compound, case, method, remark, result
cyclo[C(CC)CHCH(O)CHCH]* → CHCHCH(O)CHCCC* on Ru(10-11), -, harmonic transition-state theory on r²SCAN+rVV10//rev-vdW-DF2, the same calculation in rev-vdW-DF2 missed its lab check on barriers, log10 k_fwd (s⁻¹) at 200 °C 2.6; log10 k_fwd (s⁻¹) at 300 °C 4.5; log10 k_fwd (s⁻¹) at 400 °C 5.9; common logarithm of the rate constant of the back reaction in s⁻¹ at 300 °C 6.4
amorphous InGaZnO4, "O atom (bonded to 1 In, 2 Ga and 1 Zn; to 1 In and 2 Ga without the defect; 3.10 Å from the defect) at an O vacancy holding one H (charge -1; as H on metal; the missing O was bonded to 1 In and 2 Ga; nearest metals Ga at 1.5 Å, Zn at 1.6 Å, Zn at 2.3 Å, Ga at 2.5 Å and Ga at 3.0 Å)", LAK on r²SCAN geometries, "such values missed their lab check; a learned potential made the glass; metals trap two of the electrons, and in HSE06 such forms are almost never as stable as charge +1", ¹⁷O C_Q 3.19 MHz